low-density a-InGaZnO4 model with ρ = 5.53 g·cm⁻³, Ga atom (bonded to 5 O; 3.38 Å from the defect) at interstitial H (charge -1; as H on metal; nearest metals Zn at 1.8 Å, In at 1.9 Å, Ga at 2.6 Å, Zn at 2.7 Å and Ga at 3.4 Å) by DFT-r2SCAN (remark: such values missed their lab check; a learned potential made the glass; usually not the lowest form at this charge) -> NQCC C_Q for Ga-71 -20.4 MHz, quadrupolar asymmetry parameter η_Q 0.84